diamond cubic Si (Fd-3m), Ge on Si's site next to interstitial Cr, charge +1, spin 5/2, about C2v symmetry, nucleus: Si with 3 Si at 2.33 to 2.41 Å, 1 Ge at 2.46 Å and 1 Cr at 2.49 Å, 2.49 Å from the atom with the most spin, mean of 2 alike by DD-PBE0 on HSE06 geometries (remark: the isotropic part lacks core polarization) -> isotropic ²⁹Si hyperfine coupling a 6.88 MHz, axial ²⁹Si hyperfine coupling b (A∥ = a + 2b) 0.91 MHz
gaseous InH(OH)2⁻, doublet, anion of: hydridodihydroxoindium by ωB97X-D3(BJ) -> lowest Hirshfeld spin population on one hydroxo ligand 0.07, highest Hirshfeld spin population on one hydroxo ligand 0.08
single O impurity on a subsurface Co site 4.0 Å deep in ferromagnetic Co(0001), O moves off-site on relaxation by BEEF-vdW on rescaled rev-vdW-DF2 geometries (remark: the same calculation in rev-vdW-DF2 missed its lab check on pure metals) -> substitution energy (O taken from gaseous H2O minus H2, Co returned to ferromagnetic solid Co) 3.15 eV
β-Si3N4(0001) with 6.0 F and 6.0 NH per nm², C atom (in C2H6Al; bonded to 3 H and Al; one of 2 alike) of reacted AlMe3 (split into C2H6AlF (with F from the slab, with no bond to the surface) and CH3 (on Si)), adsorbate coverage of 0.67 per nm² by PBEsol ΔSCF on r²SCAN+rVV10 geometries (remark: not checked against measurements; other products may be lower) -> core-level C 1s binding-energy shift (relative to C bonded to 3 H and Al in gaseous AlMe3) -0.19 eV
pristine (111) facet of Au, ordered monolayer of the phosphonic acid C10H6F17O3P (R-PO(OH)2 → RPO3H* + ½ H2, R = 1H,1H,2H,2H-perfluorodecyl) by r²SCAN+rVV10 on rev-vdW-DF2 geometries (remark: this kind of calculation missed its lab check; without the herringbone reconstruction) -> packing density with the lowest energy per molecule (out of 2.29, 2.75 and 3.43) 3.43 molecules/nm²
a-InGaZnO4 (low density, 5.24 g/cc), O atom (neighbours Ga at 1.84 Å (which has 4 O), Zn at 1.91 Å (4 O), Zn at 2.01 Å (3 O); 3.02 Å from the defect) at interstitial H (charge -1; as H on metal; nearest metals Zn at 1.7 Å, Zn at 1.8 Å, Ga at 3.3 Å, In at 3.5 Å and In at 3.6 Å) by LAK ΔSCF on r²SCAN geometries (remark: not checked against measurements; a learned potential made the glass; usually not the lowest form at this charge; includes a lasting rearrangement of the glass; without the cell's charged background, about 0.2 eV higher per unit of positive charge) -> core-level O 1s binding-energy shift (relative to its element's mean in the defect-free film) 0.24 eV
intermediate in the aqueous cleavage of the Ga-O bond of Ga(OH)2(H2O)-OIn(OH)2(H2O) (a cluster model of an oxide of In, Ga, Zn or Sn, such as IGZO or ITO) by H2O2 (keeping its O-O bond), 3 further explicit waters, etchant at 1 mol/L, a path on which the metal first binds the new group; at this point: with the bond whole and a new group other than water on the metal by B3LYP-D4/C-PCM -> Ga-O distance (bond to the leaving group) 1.898 Å
Mo (Im-3m), self-supporting film (orientation (100), thickness 1.73 nm), 11-layer slab by r²SCAN (remark: this method missed its lab check on elements' work functions) -> work function 3.77 eV
pseudomorphic Co on Rh(110) by rev-vdW-DF2 (remark: the same calculation in r2SCAN+rVV10 missed its lab check on wetting) -> energy per atom to add monolayer 1 from the unstrained bulk metal (negative if it wets) 0.02 eV, energy per atom to add monolayer 2 from the unstrained bulk metal 0.31 eV, change in surface energy from the first monolayer, against the bulk metal 0.03 J/m², binding energy per atom of the first monolayer against free atoms (positive if bound) 5.15 eV, energy per atom to bury the first monolayer under the substrate's top layer 0.16 eV
amorphous In-Ga-Zn-O (In:Ga:Zn = 1:2:1), In atom (with a share of the trapped electrons; neighbours O at 2.11, 2.13, 2.31 and 2.50 Å; nearest metal In at 2.92 Å; 2.64 Å from the defect) at interstitial H (charge -1; as a hydroxyl; nearest metals In at 2.5 Å, In at 2.6 Å, In at 2.6 Å, Ga at 2.9 Å and In at 3.0 Å) by LAK on r²SCAN geometries (remark: such values missed their lab check, which had only other elements; a learned potential made the glass; it may ionize in a larger cell; metals trap two of the electrons, and in HSE06 such forms are almost never as stable as charge +1; includes a lasting rearrangement of the glass) -> quadrupole coupling C_Q of ¹¹⁵In 214 MHz, field-gradient asymmetry η 0.54
OH-terminated monoclinic HfO2(-111) (2.3 terminal and 2.3 bridging OH nm⁻²), reaction SiMe3(NMe2) → SiMe3* + NMe2* (with further changes of bonds; SiMe3(NMe2) = (dimethylamino)trimethylsilane), simulation cell cross-section 1.31 nm² by rev-vdW-DF2//r²SCAN+rVV10 (remark: not checked against measurements; other bonds change too) -> reaction energy (from the separated reactants to the adsorbed products) -2.23 eV
RhAl (Pm-3m), free-standing 0.21 nm thick (110) film, 1 atomic layer, 300 K, current along [001] by PBEsol on rescaled r²SCAN geometries (remark: not checked against measurements) -> ballistic conductance per width 4.00 G₀/nm, ballistic conductance per cross-sectional area 1.48 ×10¹⁵ S/m², ratio to the bulk's ballistic conductance per area 3.06, ratio to the bulk's conductivity (at the same constant relaxation time) 1.68, share of the ballistic conductance in the majority spin channel 25 %
SiC (F-43m), substitutional Ti on the Si site at the (111) intrinsic stacking fault, q = 0, with respect to the same defect in the bulk by r²SCAN (VASP) (remark: not checked against measurements) -> site energy (0.3 Å from the fault's middle towards the cation face, in hexagonal stacking) -0.096 eV, site energy (2.2 Å from the fault's middle towards the anion face, in hexagonal stacking) -0.004 eV, site energy (2.8 Å from the fault's middle towards the cation face, in cubic stacking) -0.100 eV, site energy (4.7 Å from the fault's middle towards the anion face, in cubic stacking) 0.002 eV, site energy (12.3 Å from the fault's middle towards the anion face, in cubic stacking) 0.000 eV
reaction Ru(hfac)* + O* → Ru* + CF3C(O)2CHC(CF3)O* on Ru(0001), hfac: hexafluoroacetylacetonate by rev-vdW-DF2 (remark: the saddle is only one stage's, and another may be higher; a lower path, on which other bonds change too, may exist; the barrier may be far too high, as the path may not begin at the reactant's lowest pose; DFT didn't follow the whole path) -> Ru-O distance in the transition state (breaking bond) 3.17 Å, C-O distance in the transition state (forming bond) 1.45 Å, magnitude of the transition state's imaginary frequency (rigid slab) 45 cm-1, net Bader charge on the adsorbate in the transition state -1.58 e, zero-point correction to the forward barrier 0.03 eV
the aqueous cleavage of the Ge-H bond of Ge(OH)3-H by HF2⁻, 3 further explicit waters, etchant at 1 mol/L, associative path by PBE0-D3(BJ)/SMD//B3LYP-D4 (remark: this method missed its lab check; ωB97M-V's barriers for Ge and SiGe are far above those from measured etch rates) -> Gibbs energy barrier at 25 °C (largest rise from the reactants or any minimum reached first) 109.2 kJ/mol, log10 of the Eyring rate per bond in s⁻¹ (25 °C, 1 mol/L of etchant) -6.3
C2H2 adsorbed on N-terminated ε-TaN(10-11) by detailed balance with unit sticking on optB88-vdW//rev-vdW-DF2 (remark: the same calculation in rev-vdW-DF2 missed its lab check on binding energies) -> log10 of the desorption rate constant in s⁻¹ (200 °C) -20.7, log10 of the desorption rate constant in s⁻¹ (300 °C) -14.1, log10 of the desorption rate constant in s⁻¹ (400 °C) -9.5
amorphous In-Ga mixed oxide with a molar In-to-Ga ratio of 3:1, O atom (of a hydroxyl; neighbours In at 2.20 Å (which has 6 O), In at 2.27 Å (6 O), In at 2.37 Å (5 O); H at 0.977 Å; 0.98 Å from the defect) at interstitial H (charge +1; as a hydroxyl; nearest metals In at 2.5 Å, In at 2.7 Å, In at 2.7 Å, In at 2.9 Å and In at 3.2 Å), spectrum broadened by 1 eV, photon energies calibrated using the experimental ZnO peak by r²SCAN with a full core hole (remark: not checked against measurements; a learned potential made the glass) -> peak cross-section of the O K-edge absorption (1st of 3 peaks) 1.55 Mb, peak cross-section of the O K-edge absorption (2nd of 3 peaks) 0.78 Mb, peak cross-section of the O K-edge absorption (3rd of 3 peaks) 0.42 Mb
gas-phase electron–WO2Br2 collision process yielding the WOBr2⁺ fragment ion, a neutral O atom and 2 free electrons by ωB97M-V//ωB97X-D3(BJ) (remark: not checked against measurements) -> thermochemical threshold energy at 0 K 15.43 eV
amorphous SiO2 surface bearing 4.1 OH groups per nm², reaction OH* + FC6H4NH2 → C6H5FN* + H2O, 1.45 nm² supercell, gas pressure 10 Pa by transition-state theory on ωB97M-V//r²SCAN+rVV10 (remark: not checked against measurements; one patch of a glass that a learned potential made; the slab has a lower form) -> Arrhenius activation energy of desorption of the gaseous product (250 °C) 0.39 eV, log10 of the rate constant of desorption of the gaseous product in s⁻¹ (250 °C) 12.2
gas-phase dissociative ionization e⁻ + Mo(iPrCp)2H2 → Mo(iPrCp)H2 + iPrCp⁺ (rearranged) + 2 e⁻ by PBE0-D3(BJ)//ωB97X-D3(BJ) (remark: not checked against measurements) -> thermochemical threshold energy at 0 K 11.90 eV
CH3C(O)NCH + O → CH3C(O)NC + OH reaction with all species adsorbed on Ir(111) by harmonic transition-state theory on r²SCAN+rVV10//rev-vdW-DF2 (remark: the same calculation in rev-vdW-DF2 missed its lab check on barriers) -> log10 of the forward rate constant in s⁻¹ (200 °C, per site at unit coverages) -2.1, log10 of the forward rate constant in s⁻¹ (300 °C, per site at unit coverages) 0.7, log10 of the forward rate constant in s⁻¹ (400 °C, per site at unit coverages) 2.7, log10 of the backward rate constant in s⁻¹ (300 °C, per site at unit coverages) 0.1
Li-Ti co-doped wurtzite AlN with 2.08% Li and 4.17% Ti on the cation sites, σ = 0, single SQS configuration, Al45Ti2LiN48 by PBEsol -> static permittivity perpendicular to c (at fixed strain) 8.71, static permittivity along c (at fixed strain) 10.65
amorphous In-Ga-Zn-O (In:Ga:Zn = 2:1:1), In atom (bonded to 5 O; to 6 O without the defect; 2.32 Å from the defect) at an O vacancy holding two H (charge +2; as one H on metal and a hydroxyl; the missing O was bonded to 3 In; nearest metals In at 1.9 Å, In at 2.1 Å, In at 2.3 Å, In at 3.1 Å and Ga at 3.3 Å) by r²SCAN (remark: such values missed their lab check, which had only other elements; a learned potential made the glass) -> quadrupole coupling C_Q of ¹¹⁵In 210 MHz, field-gradient asymmetry η 0.67
F-covered Ge(111), reaction H2(g) + F* → H* + HF(g) (exchange with a surface group; the two bonds swap partners) at a surface Ge atom, 1.25 nm² cell by r²SCAN+rVV10 (remark: not checked against measurements; a state may be no true minimum) -> reaction energy (from the separated reactants to the adsorbed products, before desorption) -0.18 eV, desorption energy of the gaseous product 0.32 eV
amorphous Al2O3 surface bearing 7.2 OH groups per nm², tricarbonyl(trimethylenemethane)ruthenium adsorbed on a full inhibitor layer of ethanol (bound by EtOH + OH* → C2H5O* + H2O; 5.4 per nm²), less one molecule per cell,, simulation cell cross-section 1.11 nm² by r²SCAN+rVV10 (remark: not checked against measurements; one patch of a glass that a learned potential made; the slab has a lower form) -> molecular adsorption energy (negative if bound) -0.75 eV
Si–H bond cleavage in SiHF2-H by HF in aqueous solution, associative pathway, 3 additional explicit waters, etchant concentration 1 mol/L by ωB97M-V/SMD//B3LYP-D4 (remark: this method missed its lab check) -> Gibbs energy of the reactant complex relative to the separated reactants (25 °C) 24.3 kJ/mol, Gibbs energy of the first transition state relative to the separated reactants (Si-F forms and 2 H transfers, 25 °C) 26.7 kJ/mol, Gibbs energy of the intermediate relative to the separated reactants (adduct, 25 °C) 7.8 kJ/mol, Gibbs energy of the second transition state relative to the separated reactants (Si-H breaks and H transfer, 25 °C) 55.8 kJ/mol, Gibbs energy of the product complex relative to the separated reactants (25 °C) -78.9 kJ/mol
Ir monomer at a close-packed step on W(110) by PBEsol (remark: the same calculation in r2SCAN+rVV10 missed its lab check on barriers) -> hopping barrier on the upper terrace 0.985 eV, hopping barrier along the step's foot 0.708 eV, barrier for descending the step by a hop, from its upper edge 1.273 eV, Ehrlich-Schwoebel barrier by a hop (descent saddle less terrace saddle) 0.532 eV, barrier for descending the step by exchange, from its upper edge 1.385 eV, Ehrlich-Schwoebel barrier by exchange (descent saddle less terrace saddle) 0.645 eV
gaseous P(OEt)3, name: triethoxyphosphine by binary-encounter-Bethe (BEB) theory on Hartree-Fock orbitals with an ωB97M-V threshold (remark: not checked against measurements) -> electron-impact ionization rate coefficient (Maxwellian electrons, kT = 2 eV) 3.6e-16 m³/s, electron-impact ionization rate coefficient (Maxwellian electrons, kT = 3 eV) 3.1e-15 m³/s, electron-impact ionization rate coefficient (Maxwellian electrons, kT = 5 eV) 2.3e-14 m³/s, electron-impact ionization rate coefficient (Maxwellian electrons, kT = 10 eV) 1.3e-13 m³/s
clean Si0.5Ge0.5(001)-2×1, band of the umbrella of SiH3 bonded to Si (one mode per cell) at the reacting site after the step SiH4(g) → SiH3* + H* (at the two atoms of one dimer (bare Si and bare Si)), supercell cross-section 2.5 nm² by PBEsol (remark: not checked against measurements; the product may have lower forms; rough, from few k-points) -> infrared intensity (per cell, summed over both in-plane directions) 170 km/mol
MoSi2 (I4/mmm), Cu_Si center, rich limits from the elemental reference phases or the onset of spontaneous vacancy formation, neglecting secondary compound phases by optB86b-vdW on r²SCAN geometries (remark: not checked against measurements; may not be converged with the cell's size) -> solution energy (Mo-rich, Cu from bulk Cu) 0.63 eV, solution energy (Si-rich, Cu from bulk Cu) 1.32 eV
3.0×10²¹ cm⁻³ N-doped SiC (polytype 4H, P63mc, C-site dopant fraction 6.25%), periodically repeated neutral dopants, k site coordinated by 4 Si, r2SCAN lattice constants of the pristine host, site symmetry 3m, no SOC by TASK on r²SCAN geometries (remark: the same calculation in HSE06 missed its lab check; another form is close in energy, and other methods may prefer it) -> optical effective mass (undoped host with as many electrons in rigid bands) 0.490 m_e, unscreened plasma energy (undoped host with as many electrons in rigid bands) 2.92 eV
gas-phase dissociative ionization e⁻ + SeMe(CF3) → Se(CF3) + CH3⁺ + 2 e⁻ by CCSD(T)//ωB97X-D3(BJ) (remark: not checked against measurements) -> thermochemical threshold energy at 0 K 12.61 eV